{"compound": "Mg3ZnIn", "space_group": "C2/m", "method": "r²SCAN", "Vzz at the Zn nucleus [×10²¹ V/m²]": 1.07, "electric field gradient asymmetry η at the zinc nucleus": 0.56, "Zn quadrupolar coupling magnitude [MHz]": 3.17, "highest Zn NQR frequency [MHz]": 0.901, "Vzz at the In nucleus [×10²¹ V/m²]": 5.44, "electric field gradient asymmetry η at the indium nucleus": 0.20}
{"compound": "Ti4TaNi5Sn5", "space_group": "R3m", "method": "r²SCAN", "Vzz at the Ta nucleus [×10²¹ V/m²]": -3.69, "electric field gradient asymmetry η at the tantalum nucleus": 0.00, "Ta quadrupolar coupling magnitude [MHz]": 283, "highest Ta NQR frequency [MHz]": 60.6}
{"compound": "YTaPt2Sn2", "space_group": "Pmn21", "method": "r²SCAN", "Vzz at the Y nucleus [×10²¹ V/m²]": 2.39, "electric field gradient asymmetry η at the yttrium nucleus": 0.88, "Vzz at the Ta nucleus [×10²¹ V/m²]": 4.54, "electric field gradient asymmetry η at the tantalum nucleus": 0.94, "Ta quadrupolar coupling magnitude [MHz]": 348, "highest Ta NQR frequency [MHz]": 67.5}
{"compound": "CePdGeH", "space_group": "P4/nmm", "method": "r²SCAN", "Vzz at the Pd nucleus [×10²¹ V/m²]": 1.05, "electric field gradient asymmetry η at the palladium nucleus": 0.19, "Pd quadrupolar coupling magnitude [MHz]": 16.8, "highest Pd NQR frequency [MHz]": 5.00, "Vzz at the Ge nucleus [×10²¹ V/m²]": 4.63, "electric field gradient asymmetry η at the germanium nucleus": 0.16}
{"compound": "Ti3Rh2Ga3", "space_group": "P-62m", "method": "r²SCAN", "Vzz at the Ti nucleus [×10²¹ V/m²]": 3.72, "electric field gradient asymmetry η at the titanium nucleus": 0.50, "Ti quadrupolar coupling magnitude [MHz]": 22.2, "highest Ti NQR frequency [MHz]": 4.64, "Vzz at the Rh nucleus [×10²¹ V/m²]": 7.76, "electric field gradient asymmetry η at the rhodium nucleus": 0.00}
{"compound": "C18H11O7PRe2", "space_group": "P-1", "method": "r2SCAN+rVV10", "Vzz at the P nucleus [×10²¹ V/m²]": -7.60, "electric field gradient asymmetry η at the phosphorus nucleus": 0.34}
{"compound": "C17H12Cl2N2O2Pb", "space_group": "P-1", "method": "r2SCAN+rVV10", "Vzz at the Pb nucleus [×10²¹ V/m²]": -19.0, "electric field gradient asymmetry η at the lead nucleus": 0.76}
{"compound": "Ba2AgS2I2", "space_group": "I4/mmm", "method": "r2SCAN+rVV10", "Vzz at the Ag nucleus [×10²¹ V/m²]": 2.50, "electric field gradient asymmetry η at the silver nucleus": 0.00, "Vzz at the Ba nucleus [×10²¹ V/m²]": -2.67, "electric field gradient asymmetry η at the barium nucleus": 0.00, "Ba quadrupolar coupling magnitude [MHz]": 15.2, "highest Ba NQR frequency [MHz]": 7.61}
{"compound": "Li2(OH)Cl", "space_group": "Pnma", "method": "r²SCAN", "Vzz at the Li nucleus [×10²¹ V/m²]": 0.181, "electric field gradient asymmetry η at the lithium nucleus": 0.92, "Li quadrupolar coupling magnitude [MHz]": 0.175, "highest Li NQR frequency [MHz]": 0.099, "Vzz at the O nucleus [×10²¹ V/m²]": 12.4, "electric field gradient asymmetry η at the oxygen nucleus": 0.06}
{"compound": "YSc3Al8", "space_group": "R3m", "method": "r²SCAN", "Vzz at the Y nucleus [×10²¹ V/m²]": -0.45, "electric field gradient asymmetry η at the yttrium nucleus": 0.00}
{"compound": "K3ErV2O8", "space_group": "P-3m1", "method": "r²SCAN", "Vzz at the V nucleus [×10²¹ V/m²]": -2.77, "electric field gradient asymmetry η at the vanadium nucleus": 0.00, "V quadrupolar coupling magnitude [MHz]": 3.48, "highest V NQR frequency [MHz]": 0.746}
{"compound": "TaNb6Mo2", "space_group": "C2/m", "method": "r²SCAN", "Vzz at the Ta nucleus [×10²¹ V/m²]": -5.07, "electric field gradient asymmetry η at the tantalum nucleus": 0.39, "Ta quadrupolar coupling magnitude [MHz]": 389, "highest Ta NQR frequency [MHz]": 82.0, "Vzz at the Mo nucleus [×10²¹ V/m²]": -1.19, "electric field gradient asymmetry η at the molybdenum nucleus": 0.61}
{"compound": "Ta2V3B2", "space_group": "C2/m", "method": "r²SCAN", "Vzz at the Ta nucleus [×10²¹ V/m²]": -5.64, "electric field gradient asymmetry η at the tantalum nucleus": 0.87, "Ta quadrupolar coupling magnitude [MHz]": 432, "highest Ta NQR frequency [MHz]": 85.1, "Vzz at the B nucleus [×10²¹ V/m²]": 0.28, "electric field gradient asymmetry η at the boron nucleus": 0.35}
{"compound": "TiRh4", "space_group": "I4/m", "method": "r²SCAN", "Vzz at the Ti nucleus [×10²¹ V/m²]": 0.70, "electric field gradient asymmetry η at the titanium nucleus": 0.00, "Ti quadrupolar coupling magnitude [MHz]": 4.20, "highest Ti NQR frequency [MHz]": 0.900, "Vzz at the Rh nucleus [×10²¹ V/m²]": 2.54, "electric field gradient asymmetry η at the rhodium nucleus": 0.45}
{"compound": "Na2Ag2CaCl6", "space_group": "C2/m", "method": "r2SCAN+rVV10", "Vzz at the Na nucleus [×10²¹ V/m²]": 0.27, "electric field gradient asymmetry η at the sodium nucleus": 0.32, "Na quadrupolar coupling magnitude [MHz]": 0.674, "highest Na NQR frequency [MHz]": 0.343, "Vzz at the Ag nucleus [×10²¹ V/m²]": -1.47, "electric field gradient asymmetry η at the silver nucleus": 0.62}
{"compound": "PtSnO4", "space_group": "C2/m", "method": "r2SCAN+rVV10", "Vzz at the Sn nucleus [×10²¹ V/m²]": 16.4, "electric field gradient asymmetry η at the tin nucleus": 0.17}
{"compound": "FrPN2", "space_group": "C2/c", "method": "r²SCAN", "Vzz at the Fr nucleus [×10²¹ V/m²]": 11.5, "electric field gradient asymmetry η at the francium nucleus": 0.33, "Vzz at the P nucleus [×10²¹ V/m²]": -1.31, "electric field gradient asymmetry η at the phosphorus nucleus": 0.27, "Vzz at the N nucleus [×10²¹ V/m²]": 4.70, "electric field gradient asymmetry η at the nitrogen nucleus": 0.42}
{"compound": "Zn5SeS4", "space_group": "I-4m2", "method": "r²SCAN", "Vzz at the Se nucleus [×10²¹ V/m²]": 4.58, "electric field gradient asymmetry η at the selenium nucleus": 0.00}
{"compound": "MgScGaS4", "space_group": "Imma", "method": "r²SCAN", "Vzz at the Mg nucleus [×10²¹ V/m²]": 0.52, "electric field gradient asymmetry η at the magnesium nucleus": 0.38, "Mg quadrupolar coupling magnitude [MHz]": 2.52, "highest Mg NQR frequency [MHz]": 0.736, "Vzz at the Sc nucleus [×10²¹ V/m²]": 1.39, "electric field gradient asymmetry η at the scandium nucleus": 0.50}
{"compound": "Ti3PtO", "space_group": "I4/mcm", "method": "r²SCAN", "Vzz at the O nucleus [×10²¹ V/m²]": 0.76, "electric field gradient asymmetry η at the oxygen nucleus": 0.00, "O quadrupolar coupling magnitude [MHz]": 0.471, "highest O NQR frequency [MHz]": 0.141}
{"compound": "SrBe2H6", "space_group": "C2/m", "method": "r²SCAN", "Vzz at the Sr nucleus [×10²¹ V/m²]": -4.99, "electric field gradient asymmetry η at the strontium nucleus": 0.71, "Sr quadrupolar coupling magnitude [MHz]": 36.8, "highest Sr NQR frequency [MHz]": 5.88, "Vzz at the Be nucleus [×10²¹ V/m²]": 0.67, "electric field gradient asymmetry η at the beryllium nucleus": 0.85}
{"compound": "CaInVCl6", "space_group": "P312", "method": "r2SCAN+U+rVV10", "Vzz at the Ca nucleus [×10²¹ V/m²]": 1.27, "electric field gradient asymmetry η at the calcium nucleus": 0.00, "Ca quadrupolar coupling magnitude [MHz]": 1.26, "highest Ca NQR frequency [MHz]": 0.269, "Vzz at the In nucleus [×10²¹ V/m²]": -1.54, "electric field gradient asymmetry η at the indium nucleus": 0.00}
{"compound": "Rb3PbNp2O9", "space_group": "P-3m1", "method": "r2SCAN+U", "Vzz at the Pb nucleus [×10²¹ V/m²]": -0.88, "electric field gradient asymmetry η at the lead nucleus": 0.00}
{"compound": "C14H13AgBF4N5", "space_group": "P-1", "method": "r2SCAN+rVV10", "Vzz at the Ag nucleus [×10²¹ V/m²]": -21.9, "electric field gradient asymmetry η at the silver nucleus": 0.47, "Vzz at the B nucleus [×10²¹ V/m²]": -0.051, "electric field gradient asymmetry η at the boron nucleus": 0.78, "B quadrupolar coupling magnitude [MHz]": 0.050, "highest B NQR frequency [MHz]": 0.027}
{"compound": "RbNaHfCl6", "space_group": "P-31c", "method": "r2SCAN+rVV10", "Vzz at the Rb nucleus [×10²¹ V/m²]": -1.03, "electric field gradient asymmetry η at the rubidium nucleus": 0.00, "Rb quadrupolar coupling magnitude [MHz]": 3.31, "highest Rb NQR frequency [MHz]": 1.66, "Vzz at the Na nucleus [×10²¹ V/m²]": 0.22, "electric field gradient asymmetry η at the sodium nucleus": 0.00}
{"compound": "YScGaGe", "space_group": "Amm2", "method": "r²SCAN", "Vzz at the Ga nucleus [×10²¹ V/m²]": -5.52, "electric field gradient asymmetry η at the gallium nucleus": 0.63, "Ga quadrupolar coupling magnitude [MHz]": 22.8, "highest Ga NQR frequency [MHz]": 12.1, "Vzz at the Ge nucleus [×10²¹ V/m²]": -4.26, "electric field gradient asymmetry η at the germanium nucleus": 0.89}
{"compound": "Y5Ge3O", "space_group": "P63/mcm", "method": "r²SCAN", "Vzz at the Ge nucleus [×10²¹ V/m²]": 7.52, "electric field gradient asymmetry η at the germanium nucleus": 0.03, "Ge quadrupolar coupling magnitude [MHz]": 35.6, "highest Ge NQR frequency [MHz]": 5.94, "Vzz at the O nucleus [×10²¹ V/m²]": 0.96, "electric field gradient asymmetry η at the oxygen nucleus": 0.00}
{"compound": "Ra2LuSbO6", "space_group": "Fm-3m", "method": "r²SCAN", "Vzz at the Ra nucleus [×10²¹ V/m²]": 0.00, "Vzz at the Lu nucleus [×10²¹ V/m²]": 0.00, "Vzz at the Sb nucleus [×10²¹ V/m²]": 0.00, "Vzz at the O nucleus [×10²¹ V/m²]": 8.10, "electric field gradient asymmetry η at the oxygen nucleus": 0.00, "O quadrupolar coupling magnitude [MHz]": 5.01}
{"compound": "Ag2Fe(BO3)2", "space_group": "P-1", "method": "r2SCAN+U", "Vzz at the Ag nucleus [×10²¹ V/m²]": -5.06, "electric field gradient asymmetry η at the silver nucleus": 0.95, "Vzz at the Fe nucleus [×10²¹ V/m²]": 3.35, "electric field gradient asymmetry η at the iron nucleus": 0.95, "Vzz at the B nucleus [×10²¹ V/m²]": 2.69, "electric field gradient asymmetry η at the boron nucleus": 0.16}
{"compound": "La3ScS6", "space_group": "P21/m", "method": "r2SCAN+rVV10", "Vzz at the Sc nucleus [×10²¹ V/m²]": -2.54, "electric field gradient asymmetry η at the scandium nucleus": 0.99, "Sc quadrupolar coupling magnitude [MHz]": 13.5, "highest Sc NQR frequency [MHz]": 2.59}
{"compound": "Sc8GeAs3Te4", "space_group": "R-3m", "method": "r²SCAN", "Vzz at the Ge nucleus [×10²¹ V/m²]": 0.79, "electric field gradient asymmetry η at the germanium nucleus": 0.00, "Ge quadrupolar coupling magnitude [MHz]": 3.76, "highest Ge NQR frequency [MHz]": 0.626, "Vzz at the As nucleus [×10²¹ V/m²]": 0.29, "electric field gradient asymmetry η at the arsenic nucleus": 0.36}
{"compound": "LaNiZn2", "space_group": "R3m", "method": "r²SCAN", "Vzz at the La nucleus [×10²¹ V/m²]": -3.60, "electric field gradient asymmetry η at the lanthanum nucleus": 0.00, "La quadrupolar coupling magnitude [MHz]": 18.0, "highest La NQR frequency [MHz]": 3.85, "Vzz at the Ni nucleus [×10²¹ V/m²]": 8.75, "electric field gradient asymmetry η at the nickel nucleus": 0.00}